formula	space group	case	theory	result
orthorhombic tantalum pentoxide	No. 65	(110) surface, 11.0 Å film	DFT (LDA)	E_vac − E_VBM 6.82 eV
TiIrSi2	Pmn21	-	DFT-PBEsol	lattice parameter along the a axis 3.921 Å; cell length b 5.637 Å; c-axis length 5.013 Å; calculated density 8.878 g/cm³; mean distance to the closest neighbouring atom 2.496 Å; minimum nearest-neighbour distance 2.452 Å